Simulation summary

According to rev-vdW-DF2, ring opening of adsorbed cyclo[C(CH3)(O)CHCHCHCH] to CH3C(O)CHCHCHCH* on Ir(211) (remark: this method missed its lab check) has a transition-state energy relative to the adsorbed reactant of 1.08 eV.
According to optB88-vdW//rev-vdW-DF2, splitting of SiHOC(CH3)(CHC(CH3)(O))* on Mo(110) into co-product adsorbates acetylacetonate (acac*) and SiH* (acac: acetylacetonate) (remark: the same calculation in rev-vdW-DF2 missed its lab check) has a transition-state energy relative to the adsorbed reactant of 0.02 eV.
At the RPBE//rev-vdW-DF2 level, the reaction RuO(tmm)* → RuO* + tmm* on Ru(10-11) (tmm: trimethylenemethane) (remark: DFT didn't follow the whole path) shows a transition-state energy relative to the adsorbed reactant of 0.64 eV.